{"compound": "CoMnP", "space_group": "P-62m", "system": "+1.5% uniaxial strain along [1-100]", "method": "LDA", "near-Fermi-level density of states (DOS, window half-width ≈ 0.2 eV) [states/eV per atom]": 0.755, "spin polarisation near the Fermi level [%]": -6.16, "largest on-site spin moment [Bohr magnetons]": 2.409}
{"compound": "rock-salt TiN", "space_group": "Fm-3m", "system": "+1% biaxial strain in the (110) plane", "method": "PBEsol", "near-Fermi-level density of states (DOS, window half-width ≈ 0.2 eV) [states/eV per atom]": 0.412, "mean Fermi speed [10⁵ m/s]": 7.179, "E(ε) − E(0) [meV per atom]": 3.126, "direction-averaged in-plane stress σip (positive for tension) [GPa]": 6.050}
{"compound": "monoclinic Pt₂GeSi", "space_group": "P2₁/m, No. 11", "system": "+1% biaxial strain parallel to (001)", "method": "AM05", "near-Fermi-level density of states (DOS, window half-width ≈ 0.2 eV) [states/eV per atom]": 0.249, "E(ε) − E(0) [meV per atom]": 2.380, "direction-averaged in-plane stress σip (positive for tension) [GPa]": 2.383}
{"compound": "cubic CoW₃", "space_group": "Fm-3m, No. 225", "method": "LDA", "near-Fermi-level density of states (DOS, window half-width ≈ 0.2 eV) [states/eV per atom]": 1.081, "mean Fermi speed [10⁵ m/s]": 2.504, "spin polarisation near the Fermi level [%]": -23.73, "largest on-site spin moment [Bohr magnetons]": 0.904}
{"compound": "rhombohedral YZrSe₂", "space_group": "R-3m, No. 166", "system": "at p = 6 GPa", "method": "PBE", "near-Fermi-level density of states (DOS, window half-width ≈ 0.2 eV) [states/eV per atom]": 0.508, "mean Fermi speed [10⁵ m/s]": 6.914}
{"compound": "trigonal VTa₂NbN₄", "space_group": "P3m1, No. 156", "system": "at p = 6 GPa", "method": "r2SCAN", "near-Fermi-level density of states (DOS, window half-width ≈ 0.2 eV) [states/eV per atom]": 0.302}
{"compound": "cubic Cr₃Ge", "space_group": "Pm-3m, No. 221", "system": "-0.75% biaxial strain parallel to (111)", "method": "PBEsol", "near-Fermi-level density of states (DOS, window half-width ≈ 0.2 eV) [states/eV per atom]": 1.411, "mean Fermi speed [10⁵ m/s]": 2.300, "E(ε) − E(0) [meV per atom]": 1.460, "direction-averaged in-plane stress σip (positive for tension) [GPa]": -2.431}
{"compound": "monoclinic Ti₃NiSi₄", "space_group": "Pm, No. 6", "system": "uniaxially strained by -1.5% along [001]", "method": "LDA", "near-Fermi-level density of states (DOS, window half-width ≈ 0.2 eV) [states/eV per atom]": 0.470, "E(ε) − E(0) [meV per atom]": 0.358, "σ_uniaxial (tensile > 0) [GPa]": -0.657}
{"compound": "cubic Cd₂LiGe", "space_group": "F-43m, No. 216", "system": "at p = 3 GPa", "method": "PBEsol", "near-Fermi-level density of states (DOS, window half-width ≈ 0.2 eV) [states/eV per atom]": 0.391, "mean Fermi speed [10⁵ m/s]": 9.313}
{"compound": "cubic PtGe", "space_group": "F-43m, No. 216", "system": "with the lattice vectors of SnGe", "method": "PBEsol", "near-Fermi-level density of states (DOS, window half-width ≈ 0.2 eV) [states/eV per atom]": 0.577, "mean Fermi speed [10⁵ m/s]": 6.865, "Voigt–Reuss–Hill shear modulus [GPa]": 11.22, "VRH-averaged elastic modulus E [GPa]": 25.62, "elastic stiffness constant C11 [GPa]": 29.54, "elastic stiffness constant C12 [GPa]": 3.10}
{"compound": "tetragonal GaSb", "space_group": "P4/mmm, No. 123", "method": "WC", "near-Fermi-level density of states (DOS, window half-width ≈ 0.2 eV) [states/eV per atom]": 0.533, "mean Fermi speed [10⁵ m/s]": 9.725}
{"compound": "eta-AuSn₄", "space_group": "Ccce, No. 68", "method": "LDA+SOC", "near-Fermi-level density of states (DOS, window half-width ≈ 0.2 eV) [states/eV per atom]": 0.454}
{"compound": "Sn2Si3", "space_group": "R-3m", "method": "PBE", "near-Fermi-level density of states (DOS, window half-width ≈ 0.2 eV) [states/eV per atom]": 0.137}
{"compound": "hexagonal MnTe", "space_group": "P6₃/mmc, No. 194", "system": "+2.4% biaxial strain parallel to (0001)", "method": "PBEsol", "remark": "doubtful", "near-Fermi-level density of states (DOS, window half-width ≈ 0.2 eV) [states/eV per atom]": 0.144}
{"compound": "orthorhombic Nb₂AsP", "space_group": "Imm2, No. 44", "system": "+2% equibiaxial strain in (100), other strain components zero", "method": "PBEsol", "near-Fermi-level density of states (DOS, window half-width ≈ 0.2 eV) [states/eV per atom]": 0.189, "E(ε) − E(0) [meV per atom]": 15.69, "direction-averaged in-plane stress σip (positive for tension) [GPa]": 7.729}
{"compound": "trigonal HfZrTiN₃", "space_group": "P3m1, No. 156", "method": "revPBE", "remark": "doubtful: the k-mesh, or the interpolation on it, may be too coarse", "near-Fermi-level density of states (DOS, window half-width ≈ 0.2 eV) [states/eV per atom]": 0.342}
{"compound": "hexagonal MgCu₂TiO₄", "space_group": "P-6m2, No. 187", "method": "PBE", "remark": "doubtful", "near-Fermi-level density of states (DOS, window half-width ≈ 0.2 eV) [states/eV per atom]": 0.429, "largest on-site spin moment [Bohr magnetons]": 0.182}
{"compound": "trigonal W₂MoCrN₄", "space_group": "P3m1, No. 156", "method": "revTPSS", "remark": "doubtful", "near-Fermi-level density of states (DOS, window half-width ≈ 0.2 eV) [states/eV per atom]": 0.451}
{"compound": "tetragonal ZrVTe₈", "space_group": "P422, No. 89", "method": "PBE", "near-Fermi-level density of states (DOS, window half-width ≈ 0.2 eV) [states/eV per atom]": 0.372, "spin polarisation near the Fermi level [%]": 18.47, "largest on-site spin moment [Bohr magnetons]": 0.675}
{"compound": "rhombohedral Au₅Bi", "space_group": "R32, No. 155", "system": "uniaxially strained by +0.8% along [1-100]", "method": "PBE+D3", "near-Fermi-level density of states (DOS, window half-width ≈ 0.2 eV) [states/eV per atom]": 0.243, "E(ε) − E(0) [meV per atom]": 0.024, "σ_uniaxial (tensile > 0) [GPa]": 0.029}
{"compound": "CdGeSe₃", "system": "sheet", "method": "LDA", "near-Fermi-level density of states (DOS, window half-width ≈ 0.2 eV) [states/eV per atom]": 0.442}
{"compound": "trigonal NiCuAl₃", "space_group": "P-3m1, No. 164", "system": "with the lattice vectors of PtCuAl₃", "method": "revPBE", "near-Fermi-level density of states (DOS, window half-width ≈ 0.2 eV) [states/eV per atom]": 0.203}
{"compound": "trigonal AlSn", "space_group": "P3m1, No. 156", "method": "PBE", "near-Fermi-level density of states (DOS, window half-width ≈ 0.2 eV) [states/eV per atom]": 0.508}
{"compound": "tetragonal Sr₂RuTiO₆", "space_group": "P4/mmm, No. 123", "system": "at p = 8 GPa", "method": "vdW-DF-cx", "near-Fermi-level density of states (DOS, window half-width ≈ 0.2 eV) [states/eV per atom]": 0.357}
{"compound": "tetragonal FeMn₂Ni", "space_group": "P4/mmm, No. 123", "method": "r2SCAN", "remark": "not the ground state", "near-Fermi-level density of states (DOS, window half-width ≈ 0.2 eV) [states/eV per atom]": 0.816, "mean Fermi speed [10⁵ m/s]": 3.195, "spin polarisation near the Fermi level [%]": 9.71, "largest on-site spin moment [Bohr magnetons]": 3.262}
{"compound": "orthorhombic RuCoIrSi₆", "space_group": "Imm2, No. 44", "method": "r2SCAN", "near-Fermi-level density of states (DOS, window half-width ≈ 0.2 eV) [states/eV per atom]": 0.288}
{"compound": "rhombohedral SnGe", "space_group": "R-3m, No. 166", "system": "-3% biaxial strain parallel to (11-20)", "method": "MS2", "near-Fermi-level density of states (DOS, window half-width ≈ 0.2 eV) [states/eV per atom]": 0.163, "mean Fermi speed [10⁵ m/s]": 4.562}
{"compound": "B1 NbC", "method": "revPBE", "near-Fermi-level density of states (DOS, window half-width ≈ 0.2 eV) [states/eV per atom]": 0.375, "mean Fermi speed [10⁵ m/s]": 7.961}
{"compound": "tetragonal Fe₅Co₄Pd", "space_group": "P4/mmm, No. 123", "method": "r2SCAN", "near-Fermi-level density of states (DOS, window half-width ≈ 0.2 eV) [states/eV per atom]": 0.391, "spin polarisation near the Fermi level [%]": -36.10, "largest on-site spin moment [Bohr magnetons]": 3.189}
{"compound": "trigonal Fe₃Co₂Pt", "space_group": "P-3m1, No. 164", "method": "PBEsol", "near-Fermi-level density of states (DOS, window half-width ≈ 0.2 eV) [states/eV per atom]": 1.099, "spin polarisation near the Fermi level [%]": -72.74, "largest on-site spin moment [Bohr magnetons]": 2.854}
{"compound": "orthorhombic WNb", "space_group": "Cmmm, No. 65", "method": "WC", "near-Fermi-level density of states (DOS, window half-width ≈ 0.2 eV) [states/eV per atom]": 0.617, "mean Fermi speed [10⁵ m/s]": 7.574}
{"compound": "Ge2SbGaTe5", "space_group": "P3m1", "system": "+0.8% biaxial strain in the (0001) plane", "method": "PBEsol", "near-Fermi-level density of states (DOS, window half-width ≈ 0.2 eV) [states/eV per atom]": 0.275}